DFT results

At the DFT (r2SCAN) level, ordered Mg0.5Zn0.5O (space group Cm) (+1% equibiaxial strain in (100)) shows a largest Zn–ligand distance in the first coordination shell of 1.998 Å and a relative change in the (100) interplanar spacing of -1.173 %.